DFT results

According to PBEsol, orthorhombic ordered W0.5Mo0.5Si0.5Ge1.5 (space group Amm2) has a density of electronic states g(E) within roughly 0.2 eV on either side of the Fermi level of 0.198 states/eV per atom, a G_H of 159.9 GPa, a Young's modulus (Voigt–Reuss–Hill average) of 377.0 GPa, a direction-averaged Drude plasma frequency of 2.449 eV, a product of resistivity and electron mean free path, averaged over directions of 50.35 10⁻¹⁶ Ω m² and a Poisson's ratio ν_H in the Hill approximation of 0.178.
At the r2SCAN level, rhombohedral MoLi2NaF6 (space group R-3) (uniaxial strain ∥ [0001]: +1.5%) shows a maximum local spin moment of 1.996 μ_B, a strain energy per atom of 0.694 meV atom⁻¹ and a uniaxial tensile stress (negative in compression) of 1.247 GPa.